DFT results

Task: estimate the PET-MAD (a learned potential, unrelaxed) result for Se for Si in plane 2 (site 1, with 4 Si as neighbours) at a contact of amorphous Ti0.50Si0.50 on Si, sample 14.
Answer: segregation energy with respect to a bulk site -1.09 eV

Task: estimate the kinetic Monte Carlo on the mean of r2SCAN and BEEF-vdW result for O adsorbed on monolayer Ru on Pt(111) after exposure to 1.5 L of O2 at 400 K.
Answer: oxygen coverage θO 0.15 ML

Task: estimate the OrbMol (a learned potential, on PBE0 structures) result for the HF + F2(HO)Si-OCH3 reaction.
Answer: activation energy Ea 0.525 eV and net energy change on reaction -0.265 eV

Task: estimate the PET-MAD (a learned potential) result for diffusion of boron via Si⁰–Si²⁺–O in Si(001)/SiO2 interface model B (entry 70, d(Si–Si) = 2.42 Å, ∠Si–O–Si = 168°).
Answer: final-state energy relative to the initial state of the hop -0.880 eV and diffusion barrier 1.69 eV

Q: What does a tunnelling model on r2SCAN (VASP, relaxed) give for gallium incorporated in the film on the silicon site surrounded by 6 titanium and 3 silicon atoms (site 5) in sample 2 of silicon contacted with amorphous Ti0.50Si0.50?
A: The decimal logarithm of the specific contact resistivity in ohm cm² is -8.55.

Task: estimate the r2SCAN (VASP, relaxed) result for Sb_Si at the a-Ti0.50Si0.50/Si contact (plane 2, site 1, 4 Si neighbours, sample 14).
Answer: segregation energy with respect to a bulk site -0.552 eV, change in electron Schottky barrier height -0.0209 eV and volume expansion caused by the dopant 6.23 Å3

Q: What does BEEF-vdW (Quantum ESPRESSO) give for O2 on O-precovered 1 ML Os/Co(0001) (3/4 ML O, +7% strain) (remark: may be unconverged)?
A: The initial work function before O2 adsorbs is 6.40 eV.

Q: What does PET-MAD (a learned potential) give for a Σ5(210) grain boundary in Cu with its tight atom taken out, in a 2-fold cell?
A: The grain boundary segregation energy per defect is -1.03 eV, the GB energy is 1.06 J/m2 and the grain boundary excess volume is 0.282 Å.

Q: What does BEEF-vdW (Quantum ESPRESSO, free layers: 2, layers: 4) give for O* on strained Ta(110) (ε = -3%)?
A: The O adatom adsorption energy (1/4 ML) is -4.65 eV and the Δφ(θ = 1/4 ML) is -0.19 eV.

Q: What does a tunnelling model on HSE06 with spin–orbit coupling give for selenium replacing germanium at site 3 (surrounded by 1 Ti and 4 Ge) in atomic plane 2 of sample 1 of an amorphous Ti0.50Ge0.50 contact on germanium?
A: The decimal logarithm of the specific contact resistivity in ohm cm² is -9.40.

Q: What does BEEF-vdW (Quantum ESPRESSO, free layers: 2, layers: 4) give for oxygen on Al(111) at +9% strain?
A: The O adatom adsorption energy (1/4 ML) is -4.23 eV and the Δφ(θ = 1/4 ML) is -0.16 eV.

Q: What does OrbMol (a learned potential, on PBE0 structures) give for the AlF + H3C–SiH3 insertion reaction?
A: The insertion barrier relative to separated reactants is 199.87 kJ/mol, the ΔE of reaction is -49.04 kJ/mol and the singlet-triplet energy gap ΔEST of the attacker is 70.23 kJ/mol.

Task: estimate the PET-MAD (a learned potential) result for a (10-12) grain boundary in Ru with C in hole 3 and O for its tight atom.
Answer: grain boundary segregation energy per defect -0.861 eV, GB energy -0.869 J/m2 and grain boundary excess volume 1.20 Å

Q: What does OrbMol (a learned potential, on PBE0 structures) give for molecular H2FSi-OH?
A: The silicon–oxygen bond energy is 5.659 eV and the reaction energy ΔEr with CF• is -2.158 eV.

Task: estimate the r2SCAN (VASP, relaxed, spin orbit: False) result for In for Si in plane 2 (site 4, with 1 Ti and 4 Si as neighbours) at a contact of amorphous Ti0.50Si0.50 on Si, sample 7.
Answer: segregation energy with respect to a bulk site -1.85 eV, change in electron Schottky barrier height 0.131 eV and volume expansion caused by the dopant 2.43 Å3

Q: What does PET-MAD (a learned potential) give for the Ir Σ3(112) GB with interstitial P at site 3?
A: The grain boundary segregation energy per defect is -0.988 eV, the GB energy is -0.0284 J/m2 and the grain boundary excess volume is 0.827 Å.

Task: estimate the PET-MAD (a learned potential) result for Si migration along the Si⁰–Si³⁺–O path at a rough Si(001)/SiO2 interface (entry 25, Si–Si bond length 2.37 Å, Si–O–Si bond angle 141°).
Answer: formation energy with respect to the atom in crystalline silicon 3.40 eV and final-state energy relative to the initial state of the hop -0.469 eV

Q: What does PET-MAD (a learned potential) give for atomic oxygen on a Rh monolayer on Zn/Rh(111) at a strain of +2%?
A: The O adatom adsorption energy (1/4 ML) is -3.32 eV, the adsorption energy E_ads of the O added between 1/4 and 1/2 ML is -2.52 eV, the differential Ead of O (θ from 1/2 to 1 ML) is -1.44 eV and the surface-normal vibrational wavenumber of O at 1/4 ML is 517 cm⁻¹.

Q: What does the mean of r2SCAN and BEEF-vdW give for oxygen adsorbed on Ti(0001)?
A: The O adatom adsorption energy (1/4 ML) is -6.08 eV, the adsorption energy E_ads of the O added between 1/4 and 1/2 ML is -5.76 eV, the differential Ead of O (θ from 1/2 to 1 ML) is -4.96 eV, the Δφ(θ = 1/4 ML) is -0.19 eV, the surface-normal vibrational wavenumber of O at 1/4 ML is 461 cm⁻¹ and the E(swapped) − E(unswapped) for the top two layers under oxygen is 0.00 eV atom⁻¹.

Task: estimate the kinetic Monte Carlo on the mean of r2SCAN and BEEF-vdW result for O adsorbed on monolayer Pd on Ru(0001) after exposure to 1000 L of O2 at 550 K.
Answer: oxygen coverage θO 0.00 ML

Task: estimate the PET-MAD (a learned potential) result for a Σ5(310) grain boundary in Cu with C at interstitial site 1 and a vacancy at the loose site.
Answer: grain boundary segregation energy per defect -0.892 eV, GB energy 0.471 J/m2 and grain boundary excess volume 0.427 Å

Q: What does a tunnelling model on r2SCAN (VASP, relaxed) give for S substituted for Ge in an amorphous Ti0.50(Si,Ge)0.50 contact layer on Si0.5Ge0.5 (wide sample 7, site 15, 5 Ti and 1 Ge neighbors)?
A: The decimal logarithm of the specific contact resistivity in ohm cm² is -8.74.

Q: What does r2SCAN (VASP, relaxed) give for germanium migration via the Si¹⁺-O-Si⁴⁺ route in Si(110)/SiO2 interface model D (across path 16, ∠Si-O-Si = 140°)?
A: The formation energy with respect to the atom in crystalline silicon is 3.06 eV and the final-state energy relative to the initial state of the hop is 0.112 eV.

Q: What does PET-MAD (a learned potential) give for atomic oxygen on a Pt monolayer on Ag/Pt(111) at a strain of -2%?
A: The O adatom adsorption energy (1/4 ML) is -1.69 eV, the adsorption energy E_ads of the O added between 1/4 and 1/2 ML is -0.863 eV, the differential Ead of O (θ from 1/2 to 1 ML) is 0.485 eV and the surface-normal vibrational wavenumber of O at 1/4 ML is 471 cm⁻¹.

Q: What does PET-MAD (a learned potential) give for O* on strained Ni(111) (ε = -4%)?
A: The O adatom adsorption energy (1/4 ML) is -3.37 eV, the adsorption energy E_ads of the O added between 1/4 and 1/2 ML is -2.12 eV, the differential Ead of O (θ from 1/2 to 1 ML) is -0.0824 eV and the surface-normal vibrational wavenumber of O at 1/4 ML is 581 cm⁻¹.

Task: estimate the PET-MAD (a learned potential) result for atomic oxygen on the Rh monolayer supported on Tc/V(110).
Answer: O adatom adsorption energy (1/4 ML) -3.64 eV, adsorption energy E_ads of the O added between 1/4 and 1/2 ML -1.97 eV, differential Ead of O (θ from 1/2 to 1 ML) -1.23 eV and surface-normal vibrational wavenumber of O at 1/4 ML 440 cm⁻¹

Task: estimate the PET-MAD (a learned potential) result for O/Ru/Rh/Ru(0001).
Answer: O adatom adsorption energy (1/4 ML) -3.88 eV, adsorption energy E_ads of the O added between 1/4 and 1/2 ML -3.49 eV, differential Ead of O (θ from 1/2 to 1 ML) -2.60 eV and surface-normal vibrational wavenumber of O at 1/4 ML 522 cm⁻¹

Q: What does ωB97M-V (PySCF, def2-TZVPD) give for the AlCl + H3Si–SiH2OH insertion reaction?
A: The ΔE of reaction is -45.90 kJ/mol and the singlet-triplet energy gap ΔEST of the attacker is 321.38 kJ/mol.

Q: What does r2SCAN (VASP, relaxed) give for B for Ge in the film (site 6, with 7 Ti and 1 Ge as neighbours) at a contact of amorphous Ti0.50Ge0.50 on Ge, sample 1?
A: The segregation energy with respect to a bulk site is -0.0119 eV, the change in electron Schottky barrier height is 0.0134 eV and the volume expansion caused by the dopant is -12.2 Å3.

Q: What does PET-MAD (a learned potential) give for the Ir Σ9(221) GB with Si and S interstitials at sites 1 and 2, respectively?
A: The grain boundary segregation energy per defect is -1.17 eV and the grain boundary excess volume is 1.32 Å.

Q: What does PET-MAD (a learned potential) give for oxygen on V(110), after 1000 L of O2 at 250 K?
A: The Ead of the most recently adsorbed O atoms is -3.83 eV and the mean ΔE_ads per adsorbed O atom is -5.56 eV.

Q: What does PET-MAD (a learned potential, unrelaxed) give for As_Si at the a-Ni0.50Si0.50/Si contact (plane 3, site 1, 4 Si neighbours, sample 1)?
A: The segregation energy with respect to a bulk site is -0.0936 eV.